Formula	Symmetry	System	Functional	Remark	Result
low-density amorphous InGaZnO4 (5.24 g/cm³)	-	Zn atom (neighbours O at 1.84, 1.86, 2.07 and 2.13 Å; nearest metal Zn at 3.13 Å; 2.41 Å from the defect) at interstitial H (charge +1; as a hydroxyl; nearest metals Zn at 2.4 Å, Zn at 2.5 Å, In at 2.7 Å, Ga at 3.5 Å and In at 3.6 Å)	HSE06 ΔSCF on r2SCAN geometries	not checked against measurements; a learned potential made the glass; without the cell's charged background, about 0.2 eV higher per unit of positive charge	Zn 2p core-level binding energy shift relative to the Zn average in the defect-free film -0.10 eV
gas-phase reaction TaCl5 → TaCl4 + Cl	-	-	PBE0-D3(BJ)	-	r(Ta-Cl), leaving ligand, reactant geometry 2.313 Å; summed Wiberg-Mayer bond order to the departing ligand 0.95; relaxed force constant of the breaking bond 227 N/m; net Bader charge on the leaving group in the reactant -0.55 e; vertical electronic dissociation energy (unrelaxed fragments) 439 kJ mol⁻¹
gas-phase dissociative electron attachment e⁻ + WF6(NHMe2) → WF6⁻ + HNMe2	-	-	PBE0-D3(BJ)//ωB97X-D3(BJ)	not checked against measurements	reaction threshold energy from thermochemistry at 0 K -2.35 eV
the reaction C2H5* → CH3CH* + H* on Al-terminated Al3Ta(110)	-	-	harmonic transition-state theory on rev-vdW-DF2	this method missed its lab check on barriers	log10 of the forward rate constant in s⁻¹ at 200 °C -2.9; log10 of the forward rate constant in s⁻¹ at 300 °C -0.2; log10 of the forward rate constant in s⁻¹ at 400 °C 1.6; base-10 logarithm of the per-site reverse rate constant in s⁻¹ at 300 °C and unit coverages 4.6
pristine Cu(111)	-	reaction SiMe3Cl → SiMe3* + Cl* (SiMe3Cl = chlorotrimethylsilane), 0.88 nm² cell	optB88-vdW//r2SCAN+rVV10	not checked against measurements	final-state energy with products adsorbed, relative to reactants at infinite separation -0.60 eV
Si(100)-(2×1), with one Cl on each dimer atom	-	C atom (in C4H8O; bonded to H, O and C, and to Si of the surface) of reacted butanal (inserted into a surface Si-Si bond), coverage 0.85 per nm²	HSE06 ΔSCF on r2SCAN+rVV10 geometries	not checked against measurements; other products may be lower	core-level C 1s binding-energy shift (relative to C bonded to H, O and C in gaseous butanal) -2.86 eV
gaseous LaH⁺	-	doublet, cation of: lanthanum monohydride	ωB97X-D3(BJ)	-	Hirshfeld partial charge on lanthanum 1.22 e; Hirshfeld partial charge on hydrogen -0.22 e; net Hirshfeld spin population at the La site 1.00; net Hirshfeld spin population at the H site 0.00
aqueous cleavage of the Si-As bond of Si(OH)3-AsH2 (a cluster model of arsenic-doped silicon) by HF	-	3 further explicit waters, etchant at 1 mol/L, associative path	ωB97M-V/SMD//B3LYP-D4	this method missed its lab check	Gibbs free energy of association of the separated reactants into the reactant complex at 25 °C 23.4 kJ mol⁻¹; Gibbs energy of activation Δ‡G for TS1 measured from the isolated reactants (formation of the Si-F bond, 25 °C) 58.5 kJ mol⁻¹; relative Gibbs energy of intermediate 1 (adduct, 25 °C, separated reactants = 0) 40.5 kJ mol⁻¹; Gibbs free energy of TS2 (Si–As bond cleavage) relative to the separated reactants at 25 °C 55.9 kJ mol⁻¹; Gibbs free energy change at 25 °C from the separated reactants to the second intermediate, with the bond broken and a new group bonded to the central atom 35.9 kJ mol⁻¹; relative free energy of the product complex (PC) at 25 °C, with the sum of the isolated reactants set to zero -90.0 kJ mol⁻¹
reaction Ni(tmeda)Cl2(g) + 5/2 SiH4(g) → NiSi2(s) + tmeda(g) + 1/2 SiCl4(g) + 5 H2(g)	-	tmeda: tetramethylethylenediamine	r2SCAN+rVV10//rev-vdW-DF2	this method missed its lab check, putting depositions too far uphill	electronic energy change of the reaction, ΔE -1.68 eV; Gibbs free energy of reaction at 200 °C and 1 bar partial pressure of each gas -3.58 eV; Gibbs free energy of reaction at 300 °C and 1 bar partial pressure of each gas -3.92 eV; Gibbs free energy of reaction at 400 °C and 1 bar partial pressure of each gas -4.27 eV
NH-covered Mo/Si-terminated tetragonal MoSi2(110)	-	1.25 nm² cell	rev-vdW-DF2	not checked against measurements; the surface itself rearranges	mean energy of formation per adsorbate from NH3(g) and H2(g) at 11.2 per nm² -0.10 eV
interstitial O in amorphous In-Ga-Zn oxide (In:Ga:Zn = 3:2:1)	-	at a site where it rests at charge 0 as a peroxide ion, with O bonded to Ga at 1.86 Å, In at 2.18 Å, and O bonded to Ga at 2.16 Å, In at 2.17 Å	HSE06 (relaxed in HSE06)	a learned potential made the glass; not checked against measurements, and a related check on crystals missed; one site in one model; includes a lasting rearrangement of the glass	effective correlation energy U -0.80 eV
an isolated pair of neutral Li and Zr atoms	-	lowest electronic state found, relative to the separate atoms	scalar-relativistic ωB97M-V	not checked against measurements	E_int at R = 0.8 Å 70.25 eV; E_int at R = 0.9 Å 45.95 eV; E_int at R = 1 Å 30.02 eV; E_int at R = 1.1 Å 19.54 eV; E_int at R = 1.2 Å 12.74 eV; E_int at R = 1.3 Å 8.391 eV
OH dissociation step (OH* → H* + O*) on PtSi(011) with Si termination in the b < a < c setting	-	-	harmonic transition-state theory on rev-vdW-DF2	this method missed its lab check on barriers	log10 of the forward rate constant in s⁻¹ at 200 °C -2.8; log10 of the forward rate constant in s⁻¹ at 300 °C -0.2; log10 of the forward rate constant in s⁻¹ at 400 °C 1.7
noncentrosymmetric orthorhombic Pca2₁ polymorph of ZrO2	-	(011) film at -2% biaxial strain, single domain, axis 1 the long one and 3 along the polarization as counted from fluorite	r2SCAN meta-GGA	not checked against measurements	piezoelectric tensor component e33 -1.56 C/m2; piezoelectric tensor component e31 -1.15 C/m2; piezoelectric tensor component e32 -1.67 C/m2; piezoelectric tensor component e15 -0.09 C/m2; piezoelectric tensor component e24 0.88 C/m2
gaseous Mo(CO)2(CNMe)	-	name: dicarbonyl(methyl isocyanide)molybdenum	ωB97X-D3(BJ)	-	center-to-ligand d_min(Mo–C) 1.893 Å; maximum centre-to-ligand Mo–C distance 1.962 Å; smallest C–Mo–C valence angle 86 °; largest angle subtended at Mo by two C atoms 87 °
the reaction Ru(acac)2(CO)2* → Ru(acac)(CO)2* + acac* on Ru(0001) precovered with 5.7 NH per nm²	-	1.59 nm² cell, acac: acetylacetonate	harmonic transition-state theory on RPBE//rev-vdW-DF2	DFT didn't follow the whole path; may be too fast, as any rise to the separated fragments isn't counted; the reactant is unbound in this method, so this means little	log10 of the forward rate constant in s⁻¹ at 200 °C 8.1; log10 of the forward rate constant in s⁻¹ at 300 °C 9.2; log10 of the forward rate constant in s⁻¹ at 400 °C 9.9
amorphous phase of In-Ga-Zn-O with 5:1:6 cation stoichiometry	-	O atom (bonded to 4 Zn at 1.90 to 2.02 Å), defect-free, quenched sample 2	LAK on r2SCAN geometries	such values missed their lab check; a learned potential made the glass	electric quadrupole coupling constant C_Q of the O-17 nucleus -1.70 MHz
amorphous indium gallium oxide with an atomic In:Ga ratio of 1:1	-	H atom (nearest O at 0.968 and 2.16 Å; its O has Ga at 2.15 Å (which has 5 O), Ga at 2.17 Å (5 O), In at 2.31 Å (5 O)) at interstitial H (charge 0; as a hydroxyl; nearest metals Ga at 2.4 Å, Ga at 2.6 Å, In at 2.7 Å, In at 2.8 Å and Ga at 2.8 Å)	LAK on r2SCAN geometries	not checked against measurements; a learned potential made the glass; this form is never the stable one in HSE06	¹H Fermi contact hyperfine coupling -6.9 MHz; principal value of A(¹H) with the smallest magnitude 1.3 MHz; middle eigenvalue of the ¹H hyperfine matrix (ordered by magnitude) -5.4 MHz; largest-magnitude eigenvalue of the ¹H hyperfine matrix -16.6 MHz
initially bare monoclinic HfO2(-111), after replacing 6.9 O per nm² by S	-	1.31 nm² cell	r2SCAN+rVV10	a rebuilt layer, which a real surface needn't reach; from a provisional projection	mean ICOHP for S-Hf pairs where the added S binds to 3 Hf -3.83 eV; ICOBI-derived mean bond order of S–Hf bonds formed by added S having 3 Hf in the first coordination shell 0.66
EI fragmentation Zr(OH)4 + e⁻ → [OH]⁺ + Zr(OH)3 + 2e⁻ (gas phase)	-	-	r2SCAN-D4//ωB97X-D3(BJ)	not checked against measurements	reaction threshold energy from thermochemistry at 0 K 18.23 eV
α-quartz O2Si	P3221	Al_Si-Al_Si pair, charge -1, spin 1/2, about C1 symmetry, nucleus: Si with 4 O at 1.58 to 1.63 Å, 3.59 Å from the atom with the most spin	r2SCAN on HSE06 geometries	the isotropic part lacks core polarization	²⁹Si isotropic hyperfine coupling constant 3.26 MHz; ²⁹Si anisotropic hyperfine parameter b (with A∥ = a + 2b) -0.43 MHz
reaction Ti(CH3CH(CH3)O)2(NH2)* → Ti(CH3CH(CH3)O)(NH2)* + CH3CH(CH3)O* on N/Ti-terminated TiN(100)	-	-	harmonic transition-state theory on RPBE//rev-vdW-DF2	-	log10 of the forward rate constant in s⁻¹ at 200 °C -2.3; log10 of the forward rate constant in s⁻¹ at 300 °C 0.4; log10 of the forward rate constant in s⁻¹ at 400 °C 2.3; base-10 logarithm of the per-site reverse rate constant in s⁻¹ at 300 °C and unit coverages 5.8
otherwise clean Si0.5Ge0.5(001)-2×1, strained to the lattice of Si (−2.0%)	-	reaction Cl* + H* → HCl(g) (recombinative desorption) at neighbouring atoms of two dimers in one row (Ge-Cl and Ge-H), 2.36 nm² cell	HSE06-D3(BJ)//r2SCAN+rVV10	not checked against measurements; one random arrangement of the alloy	reaction energy to the separated products 1.67 eV; energy of reaction to the adsorbed products (desorption not included) 1.20 eV; energy of desorption of the gaseous product 0.48 eV
polar Pca2₁ phase of Hf0.5Zr0.5O2 with 6.25 cat.% Lu and compensating vacancies on 1.56% of O sites	-	(001) film at -2% biaxial strain, one quasi-random Hf15Zr15Lu2O63 cell	r2SCAN+rVV10	-	average transverse effective charge Z*_T of Lu 3.87 e; average transverse effective charge Z*_T of Hf 5.22 e; average transverse effective charge Z*_T of Zr 5.31 e; average transverse effective charge Z*_T of O -2.63 e
aqueous conversion of [Ta(O2)3(H2O)2]⁻ (distorted dodecahedral, singlet, ligand bound by 6 O) to [Ta(H2O2)(O2)2(OH)2]⁻ (pentagonal bipyramidal, singlet, ligand bound by 4 O and 1 OH, protonated at O and coordinated O)	-	balanced by liquid water; ligand, in any protonation state: peroxide	ωB97M-V/SMD//B3LYP-D4 with no outer waters	not checked against measurements	standard free energy change ΔG° at 25 °C 7.5 kJ mol⁻¹
1T-HfS2	P-3m1	Zn_Hf	DD-RSH-CAM	-	d_NN(Zn–S) at q = 0 2.30 Å; magnitude of the Zn displacement from its lattice site for defect charge 0 0.96 Å; d_NN(Zn–S) at q = -2 2.55 Å; magnitude of the Zn displacement from its lattice site for defect charge -2 0.02 Å
zincite (OZn)	-	Na_Zn-Ga_Zn pair, charge 0, atom: O with 1 Ga at 1.83 Å, 2 Zn at 1.97 to 1.98 Å and 1 Na at 2.21 Å, 1.8 Å from the defect	r2SCAN meta-GGA	-	O Bader charge q (ground state) -1.30 e; change in O Bader charge relative to the perfect crystal -0.03 e
B-alloyed AlN in the layered hexagonal phase (layers held flat, 16.7% B on cation sites, ordered in full columns along c)	-	stress-free, Al40B8N48 cell	HSE06 on r2SCAN+rVV10 geometries	this method missed its lab check	calculated energy gap (counting any defect levels) 3.59 eV
gas-phase dissociative electron attachment e⁻ + BMe2(NEtMe) → BMe(NEtMe) + CH3⁻	-	-	ωB97M-V//ωB97X-D3(BJ)	not checked against measurements	reaction threshold energy from thermochemistry at 0 K 4.37 eV
CHOH(ads) → HCO(ads) + H(ads) on the Co(0001) surface	-	-	RPBE//rev-vdW-DF2	not checked against measurements	reaction energy at infinite separation of the adsorbed species -0.40 eV
wurtzite AlN with In on 12.5% of the cation sites and Y on 12.5% of the cation sites	-	stress-free, one quasi-random Al36In6Y6N48 cell	r2SCAN meta-GGA	-	static k value perpendicular to the c-axis at fixed strain 9.31; clamped static relative permittivity along the c axis 11.44
an isolated pair of neutral Si and Ag atoms	-	lowest electronic state found, spin-unrestricted	scalar-relativistic MP2	less sure, as one determinant describes the pair poorly; unlike r2SCAN's	difference between the numbers of majority- and minority-spin electrons at 0.8 Å 3